DFT results

| formula | symmetry | case | functional | remark | result | expt. |
|---|---|---|---|---|---|---|
| CuO₂Y | R3̄m | keeping the LaCuO₂ lattice | PBE+U | doubtful | mh* (harmonic average over directions) 2.551 m₀ | - |
| KPZn | P6̄m2 | - | AM05 | - | mh* (harmonic average over directions) 0.241 m₀ | - |
| InP (indium phosphide) | - | +2.4% uniaxial deformation along [110], cell otherwise fixed | PBEsol | - | mh* (harmonic average over directions) 0.090 m₀; strain energy Es 4.849 meV atom⁻¹; uniaxial stress (+ tensile, − compressive) 2.668 GPa | unstrained InP (F-43m): hole mass = 0.4 m_e (averaged) |
| ordered Ge₀.₅Si₀.₅C | P6̄m2 | -2% uniaxial strain parallel to [11̄00] | LDA | doubtful | mh* (harmonic average over directions) 0.484 m₀ | - |
| Al2PSb | P-4m2 | -0.75% uniaxial strain along [001] | PBE+D3 | - | mh* (harmonic average over directions) 0.243 m₀ | - |
| ordered Sc₀.₅Ga₀.₅N | R3̄m | under 16 GPa pressure | TASK | - | mh* (harmonic average over directions) 0.663 m₀ | - |
| zinc-blende Si₀.₅Ge₀.₅ | F4̄3m | under 1 GPa pressure | GFN1-xTB (tight binding) | - | mh* (harmonic average over directions) 0.212 m₀ | - |
| MgGeO3 | R-3c | - | PBE | doubtful | mh* (harmonic average over directions) 1.148 m₀ | - |
| RbN₃ (rubidium azide) | P4/mmm | - | r2SCAN | - | mh* (harmonic average over directions) 2.181 m₀ | - |
| ordered AlAs₀.₅Sb₀.₅ | P4̄m2 | +1.5% isotropic strain within the (001) plane | PBE | - | mh* (harmonic average over directions) 0.176 m₀ | - |
| AlN (aluminum nitride) | - | - | PBEsol | - | mh* (harmonic average over directions) 0.656 m₀ | - |
| rock-salt strontium telluride | - | +2.4% equibiaxial strain in (110), other strain components zero | LDA | - | mh* (harmonic average over directions) 0.316 m₀; strain energy Es 11.40 meV atom⁻¹; mean in-plane stress (negative in compression) 2.051 GPa | - |